Simulation summary

According to GGA-PBEsol, AlCu (P4/mmm) (remark: doubtful: the cell and its end members may not have kept one structure) has an alloy formation energy referenced to the Fm-3m phases of copper and aluminum of -162.3 meV per atom.
According to GGA-PBE, Al3Cu (Pm-3m) (remark: doubtful) has an alloy formation energy referenced to the Fm-3m phases of copper and aluminum of -43.87 meV per atom.